SmRh2Ge2 (I4/mmm): theory against experiment

### Lattice constant c
| source | value | notes |
|---|---|---|
| DFT (PBEsol) | 10.46 Å | calculated |
| lab | 10.305 Å | CeAl2Ga2 type |

### Lattice constant a
| source | value | notes |
|---|---|---|
| DFT (PBEsol) | 4.117 Å | calculated |
| lab | 4.125 Å | CeAl2Ga2 type |